First-principles data

Cr single atom + V_S(top) + V_S(bottom), nearest pair, in free-standing 1T-TiS2 monolayer was studied in HSE06+rVV10 on r2SCAN+rVV10 geometries (remark: the same calculation in r2SCAN+rVV10 missed its lab check; includes a lasting relaxation of the sheet; the empty opening is metastable), where its transition-state energy for penetration relative to the free atom equals -1.39 eV and its transition-state energy for passing through the sheet, relative to an adatom on the pristine sheet equals 1.34 eV. Within rev-vdW-DF2 on r2SCAN+rVV10 geometries, one Ru atom on free-standing pristine monolayer 1H-MoS2, at 6% biaxial tension (remark: the same calculation in r2SCAN+rVV10 missed its lab check; may not be converged) is found to have a transition-state energy for penetration relative to the free atom of -3.29 eV. a single Br atom on freestanding graphene with one N-substituted nanopore (six-carbon ring removed, all 6 rim C atoms replaced) was studied in rev-vdW-DF2 on r2SCAN+rVV10 geometries (remark: r2SCAN+rVV10 missed the one such barrier measured; may not be converged; partly strain, at r2SCAN+rVV10's lattice constant), where its transition-state energy for permeation relative to the free atom equals -0.08 eV and its energy relative to ½ Br2 (at the transition state for passing through) equals 1.16 eV. single Cr atom on freestanding graphene with a divacancy whose 4 edge carbons each bind a single H was studied in RPBE on r2SCAN+rVV10 geometries (remark: the same calculation in r2SCAN+rVV10 missed its lab check), where its transition-state energy for penetration relative to the free atom equals 0.18 eV and its transition-state energy for passing through the sheet, relative to an adatom on the pristine sheet equals 0.13 eV. Fe adatom on substrate-free graphene with a V2 (divacancy) defect was studied in HSE06+rVV10 on r2SCAN+rVV10 geometries (remark: the same calculation in r2SCAN+rVV10 missed its lab check; may not be converged), where its transition-state energy for penetration relative to the free atom equals -5.34 eV and its transition-state energy for passing through the sheet, relative to an adatom on the pristine sheet equals -5.20 eV. Within RPBE on r2SCAN+rVV10 geometries, isolated Co atom on free-standing monolayer octahedral (1T) PtSe2 with one Pt site vacant (remark: the same calculation in r2SCAN+rVV10 missed its lab check; may not be converged) is found to have a transition-state energy for penetration relative to the free atom of -1.58 eV and a transition-state energy for passing through the sheet, relative to an adatom on the pristine sheet of 0.11 eV. Within RPBE on r2SCAN+rVV10 geometries, one Ir atom on a free-standing 1H-WSe2 monolayer with an Se tetravacancy, two adjacent sites vacant in both the top and bottom faces (remark: the same calculation in r2SCAN+rVV10 missed its lab check; the top is a crossing of two electronic states) is found to have a transition-state energy for penetration relative to the free atom of -4.80 eV and a transition-state energy for passing through the sheet, relative to an adatom on the pristine sheet of -2.96 eV. Within r2SCAN+rVV10, Zr single atom on divacancy-defective freestanding h-BN monolayer (remark: this method missed its lab check; an electronic state is unsure) is found to have a transition-state energy for penetration relative to the free atom of -7.89 eV, a formation energy of the pass-through transition state, referenced to bulk Zr of -1.93 eV and a transition-state energy for passing through the sheet, relative to an adatom on the pristine sheet of -6.88 eV. Within RPBE on r2SCAN+rVV10 geometries, one Fe atom on free-standing pristine monolayer 1T-HfS2 (remark: the same calculation in r2SCAN+rVV10 missed its lab check; may not be converged) is found to have a transition-state energy for penetration relative to the free atom of -0.26 eV. Within r2SCAN+rVV10, a lone nickel (Ni) atom on free-standing monolayer h-BN with an isolated B vacancy, lattice stretched 6% in both in-plane directions (remark: this method missed its lab check; the top is a crossing of two electronic states) is found to have a transition-state energy for penetration relative to the free atom of -8.05 eV, a formation energy of the pass-through transition state, referenced to bulk Ni of -3.20 eV and a transition-state energy for passing through the sheet, relative to an adatom on the pristine sheet of -6.92 eV. single Sr atom on freestanding 1H-MoS2 monolayer with one S vacancy in the top S layer was studied in RPBE on r2SCAN+rVV10 geometries (remark: the same calculation in r2SCAN+rVV10 missed its lab check; an electronic state is unsure), where its transition-state energy for penetration relative to the free atom equals 6.00 eV and its transition-state energy for passing through the sheet, relative to an adatom on the pristine sheet equals 6.55 eV. Mo single atom on pristine GaS monolayer, free-standing was studied in RPBE on r2SCAN+rVV10 geometries (remark: the same calculation in r2SCAN+rVV10 missed its lab check; the top is a crossing of two electronic states; the highest hop lies on one face, not in the crossing), where its transition-state energy for penetration relative to the free atom equals 0.12 eV. one Mo atom on a free-standing 1H-MoS2 monolayer with an S tetravacancy, two adjacent sites vacant in both the top and bottom faces was studied in r2SCAN+rVV10 (remark: this method missed its lab check; a lower path may be missing), where its transition-state energy for penetration relative to the free atom equals -2.74 eV, its formation energy of the pass-through transition state, referenced to bulk Mo equals 3.25 eV and its transition-state energy for passing through the sheet, relative to an adatom on the pristine sheet equals -1.56 eV. Within RPBE on rev-vdW-DF2 geometries, Sr/1H-TaS2 free-standing monolayer with one S2 double vacancy, both S atoms of a column removed (one Sr atom) (remark: the same calculation in r2SCAN+rVV10 missed its lab check) is found to have a transition-state energy for penetration relative to the free atom of 0.08 eV and a transition-state energy for passing through the sheet, relative to an adatom on the pristine sheet of 4.19 eV. Within HSE06+rVV10 on r2SCAN+rVV10 geometries, one Hf atom on a free-standing 1H-MoS2 monolayer with an S tetravacancy, two adjacent sites vacant in both the top and bottom faces (remark: the same calculation in r2SCAN+rVV10 missed its lab check) is found to have a transition-state energy for penetration relative to the free atom of -5.34 eV and a transition-state energy for passing through the sheet, relative to an adatom on the pristine sheet of -2.71 eV. Within rev-vdW-DF2 on r2SCAN+rVV10 geometries, Cr single atom on a free-standing 1H-WS2 monolayer with a single O-for-S substitution in the top S layer (remark: the same calculation in r2SCAN+rVV10 missed its lab check; the path crosses beside the opening) is found to have a transition-state energy for penetration relative to the free atom of 1.60 eV and a transition-state energy for passing through the sheet, relative to an adatom on the pristine sheet of 2.68 eV. Within r2SCAN+rVV10, isolated Fe atom on free-standing monolayer octahedral (1T) PtSe2 with one Pt site vacant (remark: this method missed its lab check; may not be converged; the atom pulls one of the sheet's from its place) is found to have a transition-state energy for penetration relative to the free atom of -3.40 eV, a formation energy of the pass-through transition state, referenced to bulk Fe of 1.48 eV and a transition-state energy for passing through the sheet, relative to an adatom on the pristine sheet of -1.23 eV. free-standing defect-free h-BN monolayer with one W adatom, at 2% biaxial tensile strain was studied in rev-vdW-DF2 on r2SCAN+rVV10 geometries (remark: the same calculation in r2SCAN+rVV10 missed its lab check; the top is a crossing of two electronic states), where its transition-state energy for penetration relative to the free atom equals 3.12 eV. one hafnium atom on an unsupported 1T-phase SnS2 monolayer with one sulfur vacancy on the upper side was studied in RPBE on r2SCAN+rVV10 geometries (remark: the same calculation in r2SCAN+rVV10 missed its lab check; may not be converged; the highest hop lies on one face, not in the crossing), where its transition-state energy for penetration relative to the free atom equals -5.50 eV and its transition-state energy for passing through the sheet, relative to an adatom on the pristine sheet equals 0.49 eV. one Li atom on free-standing monolayer 1H-MoSe2 with one Se vacancy in the upper face was studied in HSE06+rVV10 on r2SCAN+rVV10 geometries (remark: the same calculation in r2SCAN+rVV10 missed its lab check; the top is a crossing of two electronic states), where its transition-state energy for penetration relative to the free atom equals 0.65 eV and its transition-state energy for passing through the sheet, relative to an adatom on the pristine sheet equals 2.28 eV. Within RPBE-D3(0) on r2SCAN+rVV10 geometries, one Se atom on free-standing monolayer h-BN with a divacancy (remark: r2SCAN+rVV10 missed the one such barrier measured; bonds of the sheet break open; partly strain, at r2SCAN+rVV10's lattice constant) is found to have a transition-state energy for permeation relative to the free atom of -4.68 eV and an energy relative to an adatom on the pristine sheet (at the transition state for passing through) of -4.27 eV. Sb single atom on a free-standing 1H-TaS2 monolayer with a single O-for-S substitution in the top S layer was studied in r2SCAN+rVV10 on rev-vdW-DF2 geometries (remark: this method missed its lab check; noisy, as this method makes the sheet falsely magnetic), where its transition-state energy for penetration relative to the free atom equals 2.67 eV and its transition-state energy for passing through the sheet, relative to an adatom on the pristine sheet equals 4.48 eV. Within HSE06+rVV10 on r2SCAN+rVV10 geometries, one zirconium atom on an unsupported 1T-phase SnS2 monolayer with one sulfur vacancy on the upper side (remark: the same calculation in r2SCAN+rVV10 missed its lab check; may not be converged; the highest hop lies on one face, not in the crossing) is found to have a transition-state energy for penetration relative to the free atom of -6.05 eV and a transition-state energy for passing through the sheet, relative to an adatom on the pristine sheet of 0.12 eV. one chlorine atom on suspended graphene containing a single carbon vacancy was studied in rev-vdW-DF2 on r2SCAN+rVV10 geometries (remark: r2SCAN+rVV10 missed the one such barrier measured; partly strain, at r2SCAN+rVV10's lattice constant), where its transition-state energy for permeation relative to the free atom equals 0.96 eV and its energy relative to ½ Cl2 (at the transition state for passing through) equals 2.37 eV. Within RPBE on r2SCAN+rVV10 geometries, one In atom on free-standing monolayer 1H-MoSe2 with two Se vacancies, one in each face and as close as they can be (remark: the same calculation in r2SCAN+rVV10 missed its lab check; the top is a crossing of two electronic states) is found to have a transition-state energy for penetration relative to the free atom of 1.25 eV and a transition-state energy for passing through the sheet, relative to an adatom on the pristine sheet of 1.73 eV. Within HSE06+rVV10 on r2SCAN+rVV10 geometries, one Cr atom on free-standing monolayer 1T-PtSe2 with two Se vacancies, one in each face and as close as they can be (remark: the same calculation in r2SCAN+rVV10 missed its lab check; may not be converged) is found to have a transition-state energy for penetration relative to the free atom of -3.04 eV and a transition-state energy for passing through the sheet, relative to an adatom on the pristine sheet of -1.52 eV. one Mg atom on a free-standing pristine SnS2 monolayer with the octahedral 1T structure was studied in rev-vdW-DF2 on r2SCAN+rVV10 geometries (remark: the same calculation in r2SCAN+rVV10 missed its lab check; may not be converged), where its transition-state energy for penetration relative to the free atom equals 0.74 eV. Ir adatom on free-standing graphene with a F-passivated six-atom pore (one ring missing), one F on each of the 6 rim atoms was studied in HSE06+rVV10 on r2SCAN+rVV10 geometries (remark: the same calculation in r2SCAN+rVV10 missed its lab check; the highest hop lies on one face, not in the crossing), where its transition-state energy for penetration relative to the free atom equals 0.08 eV and its transition-state energy for passing through the sheet, relative to an adatom on the pristine sheet equals 1.26 eV. Within rev-vdW-DF2 on r2SCAN+rVV10 geometries, one Ru atom on a free-standing pristine MoSe2 monolayer with the trigonal prismatic 1H structure (remark: the same calculation in r2SCAN+rVV10 missed its lab check) is found to have a transition-state energy for penetration relative to the free atom of -1.80 eV. Within HSE06+rVV10 on r2SCAN+rVV10 geometries, Ga single atom + V_S(top) + V_S(bottom), nearest pair, in free-standing 1T-SnS2 monolayer (remark: the same calculation in r2SCAN+rVV10 missed its lab check; may not be converged) is found to have a transition-state energy for penetration relative to the free atom of -1.67 eV and a transition-state energy for passing through the sheet, relative to an adatom on the pristine sheet of 0.53 eV. one Ta atom on a free-standing pristine MoTe2 monolayer with the trigonal prismatic 1H structure was studied in r2SCAN+rVV10 (remark: this method missed its lab check; the top is a crossing of two electronic states), where its transition-state energy for penetration relative to the free atom equals -2.03 eV and its formation energy of the pass-through transition state, referenced to bulk Ta equals 6.27 eV. one Y atom on a free-standing pristine SnS2 monolayer with the octahedral 1T structure was studied in r2SCAN+rVV10 (remark: this method missed its lab check; a lower path may be missing; may not be converged), where its transition-state energy for penetration relative to the free atom equals -3.71 eV and its formation energy of the pass-through transition state, referenced to bulk Y equals 0.62 eV.